Crystal  System  Method  Remark  Average out-of-plane polar displacement of cations relative to anions in the bulk [Å]
t-KNbO₃(001) (space group P4mm) between TiN(001) electrodes in short circuit  17 cation planes thick, ending in KO, rock-salt TiN strained to fit the film, abrupt single-domain model, polarity named as it started  r2SCAN+rVV10  not checked against measurements  0.14
shorted metal/GaN/metal structure ((0001)-oriented wurtzite film, Co(0001) electrodes)  8 cation planes thick, hcp Co strained to fit the film, abrupt single-domain model  r2SCAN+rVV10  not checked against measurements  0.64
parallel-plate capacitor of wurtzite-type Al₀.₆₇Sc₀.₃₃N(0001) with both Al(111) plates grounded  8 cation planes thick, ordered alloy with zigzag chains of the rarer cation, fcc Al strained to fit the film, abrupt single-domain model, with 1/3 O added for each outermost cation at its top interface, polarized toward the top interface  r2SCAN+rVV10  not checked against measurements  0.50
t-BaTiO₃(001) (space group P4mm) between Rh-terminated RhAl(001) electrodes in short circuit  TiO₂-terminated film of 17 cation planes, RhAl electrodes (CsCl structure) coherently strained to the film, sharp interfaces, monodomain  r2SCAN+rVV10  not checked against measurements  0.14
tetragonal BaTiO₃(001) thin film (space group P4mm) with aluminum (001) top and bottom electrodes shorted together  16 cation planes thick, ending in TiO2 below and BaO above, fcc Al strained to fit the film, abrupt single-domain model, polarized toward the top interface, polarity named as it started  r2SCAN+rVV10  not checked against measurements  0.14
short-circuited ZrN(111)/ZrO₂(001)/ZrN(111) capacitor with a polar Pca2_1 film and Zr-terminated electrodes  abrupt monodomain MFM stack, ferroelectric of 8 cation layers, rs-ZrN strained to its lattice, P with respect to cubic fluorite  r2SCAN+rVV10  not checked against measurements  0.29
shorted metal/Al₀.₆₇Sc₀.₃₃N/metal structure ((0001)-oriented wurtzite film, Ti(0001) electrodes)  thickness: 8 cation planes, alloy ordering: zigzag chains of the minority cation, electrodes: hcp Ti strained to the film, domain state: single  r2SCAN+rVV10  not checked against measurements  0.50
SrVO₃(001)/Pca2_1-HfO₂(001)/SrVO₃(001) heterostructure in short circuit with VO₂ electrode termination at both interfaces  8 cation planes thick, cubic perovskite SrVO3 strained to fit the film, abrupt single-domain model, polarization counted from cubic fluorite  r2SCAN+rVV10  not checked against measurements  0.29
short-circuited LaNiO₃(001)/wurtzite AlN(0001)/LaNiO₃(001) capacitor with NiO₂-terminated electrodes  8 cation planes thick, cubic perovskite LaNiO3 strained to fit the film, single domain  r2SCAN+rVV10  not checked against measurements  0.59
short-circuited WN(0001)/HfO₂(111)/WN(0001) capacitor with a polar Pca2_1 film and W-terminated electrodes  6 cation layers, mismatch taken up by straining the NiAs-type WN, abrupt interfaces, no domain walls, P = 0 taken at cubic fluorite  r2SCAN+rVV10  not checked against measurements  0.17
a shorted capacitor of polar (Pca21) Hf0.5Zr0.5O2 (001) between NbN(001) electrodes  8 cation planes thick, ordered alloy, rock-salt NbN strained to fit the film, abrupt single-domain model, polarization counted from cubic fluorite  r2SCAN+rVV10  not checked against measurements; the film became distorted at an interface  0.29
zero-bias MIM junction of FE HfO₂(001) (Pca2_1) with Ir(111) on both sides  8 cation layers thick, fcc Ir strained to match the film, abrupt interfaces, single domain, polarization referenced to cubic fluorite  r2SCAN+rVV10  not checked against measurements  0.29
zero-bias MIM junction of FE ZrO₂(001) (Pca2_1) with Ru(0001) on both sides  8 cation layers thick, hcp Ru strained to match the film, abrupt interfaces, single domain, polarization relative to cubic fluorite  r2SCAN+rVV10  not checked against measurements  0.29